Simulation summary

## K2ZnZrS4 in P2/m
DFT-LDA results
frequency of the lowest Γ-point optical mode (negative values denote imaginary frequencies): -36.54 1/cm

## Al4Te3SeAt4 in P1, at 1 GPa
r²SCAN+D3(BJ) results
frequency of the lowest Γ-point optical mode (negative values denote imaginary frequencies): 26.35 1/cm

## Ga2B4As3Sb3 in P3m1
r²SCAN results
frequency of the lowest Γ-point optical mode (negative values denote imaginary frequencies): 50.51 1/cm

## LuScB2O6 in R-3, +1% uniaxial strain along [0001]
PET-OMat-S (machine-learned potential) results
frequency of the lowest Γ-point optical mode (negative values denote imaginary frequencies): 134.2 1/cm

## CaCu2GaGe in I4mm
PET-OMat-S (machine-learned potential) results
frequency of the lowest Γ-point optical mode (negative values denote imaginary frequencies): 51.76 1/cm

## Ti3VCN3 in R3m
PET-MAD-S 1.6 (machine-learned potential) results
frequency of the lowest Γ-point optical mode (negative values denote imaginary frequencies): 144.9 1/cm

## BC8 Si, +3% [001] uniaxial strain
GFN1-xTB (tight binding) results
frequency of the lowest Γ-point optical mode (negative values denote imaginary frequencies): 140.3 1/cm

## Nb2W5 in R-3m, under biaxial strain of -0.5% in the (0001) plane
PET-MAD-S 1.6 (machine-learned potential) results
frequency of the lowest Γ-point optical mode (negative values denote imaginary frequencies): 117.5 1/cm

## K2AuI in Fm-3m
SevenNet-l3i5 (machine-learned potential) results
frequency of the lowest Γ-point optical mode (negative values denote imaginary frequencies): 37.90 1/cm

## LuAuF6 in R-3, cell parameters taken from YAuF6
SevenNet-l3i5 (machine-learned potential) results
remark: doubtful: it relaxed to a cell whose proportions differ from the given one's by over 8%
frequency of the lowest Γ-point optical mode (negative values denote imaginary frequencies): -96.07 1/cm

## Zr2VS2Se4 in P3m1
r²SCAN+D3(BJ) results
frequency of the lowest Γ-point optical mode (negative values denote imaginary frequencies): -197.0 1/cm

## CsNaAsH in P3m1
GGA-PBEsol results
frequency of the lowest Γ-point optical mode (negative values denote imaginary frequencies): 63.05 1/cm

## LaLiSTe in R-3m, +0.75% biaxial strain in the (10-10) plane
SevenNet-0 (machine-learned potential) results
frequency of the lowest Γ-point optical mode (negative values denote imaginary frequencies): 48.49 1/cm

## merenskyite (PdTe2), -0.75% [0001] uniaxial strain
GGA-PBEsol results
frequency of the lowest Γ-point optical mode (negative values denote imaginary frequencies): 80.59 1/cm

## M'-YTaO4 in P2/c, +1.5% shear strain between [010] and [100]
PET-MAD-S 1.6 (machine-learned potential) results
frequency of the lowest Γ-point optical mode (negative values denote imaginary frequencies): 119.1 1/cm

## Rb3WO3F3 in R3
r²SCAN results
frequency of the lowest Γ-point optical mode (negative values denote imaginary frequencies): 53.63 1/cm

## γ-Sr2GeSe4, under biaxial strain of -1.5% in the (001) plane
GGA-PBEsol results
frequency of the lowest Γ-point optical mode (negative values denote imaginary frequencies): 38.83 1/cm
mean high-frequency relative permittivity: 6.622
n∞ (orientational average): 2.573

## SrAgSCl in P4/nmm, -2.4% [001] uniaxial strain
r²SCAN results
frequency of the lowest Γ-point optical mode (negative values denote imaginary frequencies): 34.89 1/cm
mean high-frequency relative permittivity: 5.116
n∞ (orientational average): 2.262

## ordered SrSe0.5Te0.5 in P4/nmm
r²SCAN results
frequency of the lowest Γ-point optical mode (negative values denote imaginary frequencies): -43.88 1/cm
mean high-frequency relative permittivity: 4.905
n∞ (orientational average): 2.215
ne − no: -0.011

## TiFe2Co2Au in Imm2, under biaxial strain of +1% in the (001) plane
GGA-PBEsol results
remark: doubtful
frequency of the lowest Γ-point optical mode (negative values denote imaginary frequencies): 126.3 1/cm

## V4WRu in Cmmm, (001) biaxial strain, ε∥ = -3%, ε⊥ = 0
r²SCAN results
frequency of the lowest Γ-point optical mode (negative values denote imaginary frequencies): 195.3 1/cm

## Rb2AgBr3Cl in Amm2
MACE-MPA-0 (machine-learned potential) results
frequency of the lowest Γ-point optical mode (negative values denote imaginary frequencies): 44.19 1/cm

## CaMg3Ta2N6 in P1, cell parameters taken from CaMg3As2N6
GGA-PBEsol results
frequency of the lowest Γ-point optical mode (negative values denote imaginary frequencies): 133.9 1/cm
mean high-frequency relative permittivity: 5.476
n∞ (orientational average): 2.340

## Ag2HgGeS4 in I-42m, under biaxial strain of -2% in the (001) plane
PET-OMAD-S (machine-learned potential) results
frequency of the lowest Γ-point optical mode (negative values denote imaginary frequencies): 29.00 1/cm

## Hf2N2O in I4/mmm
r²SCAN results
frequency of the lowest Γ-point optical mode (negative values denote imaginary frequencies): 169.9 1/cm
mean high-frequency relative permittivity: 4.940
phonon thermal conductivity perpendicular to the c-axis at room temperature: 31.41 W/m-K
n∞ (orientational average): 2.223

## NaLiZnS2 in P3m1
GGA-PBEsol results
frequency of the lowest Γ-point optical mode (negative values denote imaginary frequencies): 107.6 1/cm
mean κ_lat (T = 300 K): 3.303 W/m-K
phonon thermal conductivity perpendicular to the c-axis at room temperature: 4.045 W/m-K
lattice thermal conductivity parallel to c (300 K): 1.819 W/m-K
directionally averaged lattice thermal conductivity at room temperature without isotope scattering: 3.354 W/m-K

## SbInSe2 in R3m, cell parameters taken from AlInSe2
GGA-PBEsol results
frequency of the lowest Γ-point optical mode (negative values denote imaginary frequencies): 81.39 1/cm

## Sr2Sc2O5 in P4/mmm, cell parameters taken from Ba2Sc2O5
GGA-PBEsol results
frequency of the lowest Γ-point optical mode (negative values denote imaginary frequencies): -86.98 1/cm
mean high-frequency relative permittivity: 4.271
n∞ (orientational average): 2.067
ne − no: -0.060

## MgZnHg4Se4Te2 in Cm, at 4 GPa
r²SCAN results
frequency of the lowest Γ-point optical mode (negative values denote imaginary frequencies): 11.68 1/cm

## VB3 in R-3m, cell parameters taken from WB3
PET-OMat-S (machine-learned potential) results
frequency of the lowest Γ-point optical mode (negative values denote imaginary frequencies): 265.9 1/cm

## ScBrI2 in P2_1/m
GGA-PBEsol results
frequency of the lowest Γ-point optical mode (negative values denote imaginary frequencies): 26.55 1/cm
mean high-frequency relative permittivity: 4.851
n∞ (orientational average): 2.202

## Cs3Au2Br in Immm, at 4 GPa
r²SCAN results
frequency of the lowest Γ-point optical mode (negative values denote imaginary frequencies): 11.43 1/cm